Computed values

CaGa2S2Se2 (space group #66) / DFT (PBEsol) (remark: without LO-TO splitting) / highest optical phonon frequency at Γ 373 1/cm
Sb2Te2SeS (space group P-1) / DFT (PBEsol) (remark: without LO-TO splitting) / highest optical phonon frequency at Γ 303 1/cm
Mg4TaNbN6 (space group C2) / DFT (PBEsol) / average electron effective mass 0.39 m_0
Ti3MnFe2 (space group #123) / PET-OMat-S (machine-learned potential) / cell volume per atom 13.0 Å^3/atom